PBEsol predicts that Ir3NiCu2 (P4mm) has an atomic volume of 13 A^3/atom.